First-principles data

DFT (PBEsol) predicts that a S dopant on a F site (SF) in TlMnAlF6 (space group P312) (1 in 18) has a cell spin magnetic moment of 14 Bohr magnetons and a maximum site-projected spin moment of 4.338 Bohr magnetons. r2SCAN meta-GGA gives neutral antisite Ga on the Mo sublattice (GaMo) (site 3 of 3) in TiMo3Ga2C2 (space group P3m1) (32-atom cell, from the pure elements) an E_f of 2.44 eV. mBEEF gives In2GaAs3 (space group P21) a calculated occupied-unoccupied gap of 0.150 eV. r²SCAN+SOC gives a neutral Zn vacancy (VZn) in Ba4Rh2AuZn (space group P-6m2) (32-atom cell) an electronic density of states near the Fermi level (within about 0.4 eV) of 0.702 states/eV per atom. HSEsol predicts that LaY3Lu4O12 (space group Pm) (remark: doubtful: it includes the strain energy of another functional's geometry) has an excess enthalpy over a mechanical mixture of Pnma LaLuO3 and Pnma YLuO3 of 5.872 meV atom⁻¹. r2SCAN meta-GGA predicts that the copper(II) molybdate(100) surface (space group Cmcm) (8.4 Å film) has a surface energy γ of 1.60 J/m^2. rVV10 predicts that a sheet of InGaSe3 (space group P21/m) (3 layers) has a mean nearest-neighbour distance of 2.517 Å, a thickness between the outermost atoms of 13.79 Å and an average interlayer spacing of 5.219 Å. r²SCAN-L predicts that Y2Pd2In (space group P4/mbm) (remark: doubtful) has an electronic density of states near the Fermi level (within about 0.2 eV) of 0.480 states/eV per atom. r²SCAN50 predicts that magnesium indium selenide (space group P-42m) has a calculated largest energy gap near the Fermi level of 4.365 eV and a calculated occupied-unoccupied gap of 4.365 eV. DFT (PBEsol) gives the Mg3Au4Zn(110) surface (space group P4/mmm) (4.6 Å film) a work function of 4.11 eV. r2SCAN meta-GGA gives CaRuCoSi2 (space group I-4m2) a formation energy per atom of -0.66 eV atom⁻¹. r2SCAN meta-GGA predicts that a neutral Ba vacancy (VBa) (site 2 of 2) in Ba3CaSn2O9 (space group P-3m1) (30-atom cell, from the pure elements) has an E_f of 10.36 eV. PBEsol+DMFT gives a Ti dopant on a Hf site (TiHf) (3-fold site) in Hf4CrN3 (space group P63/mmc) (4.17% Ti) a largest local d moment surviving at long times in the paramagnet of 3.313 Bohr magnetons and a largest instantaneous d-shell magnetic moment of 3.645 Bohr magnetons. DFT (PBEsol) predicts that a neutral Ag-on-Pd antisite (next to 12 Pd) in Pd7Ag (space group Fm-3m) (32-atom cell) has an electronic density of states near the Fermi level (within about 0.4 eV) of 1.327 states/eV per atom. DFT (PBEsol) gives a Sn dopant on a Hf site (SnHf) (site 4 of 5) in Hf5TiNbN7 (space group R3m) (6.67% Sn) an electronic density of states near the Fermi level (within about 0.4 eV) of 0.328 states/eV per atom. HSE06 hybrid DFT gives ZnN6 (space group P1) a lattice parameter a of 5.782 Å, a b of 6.289 Å and a c of 7.276 Å.